With r2SCAN ΔSCF on r2SCAN+rVV10 geometries, we obtain for a surface Ga atom (bonded to 3 O, and to N of the adsorbate; 1.0 Å below the adsorbate-free surface's top heavy atom) beside reacted Zr(NMe2)4 (turned into C8H25N4Zr (with H from the slab, on Ga and O)) on am-InGaZnO4 with a surface OH concentration of 6.9 per nm² (coverage 0.86 × 10¹⁴ cm⁻²) (remark: its lab check passed, but had no case like this; one small patch, and a learned potential made the glass; the surface is metastable, as it has a lower form; other products may be lower) a Ga 2p3/2 binding energy shift relative to the substrate peak of 0.20 eV, a Ga 2p3/2 CLS in the initial-state approximation, relative to the substrate peak of 0.04 eV and a core-hole screening contribution to the Ga 2p3/2 BE shift relative to the substrate signal of 0.16 eV.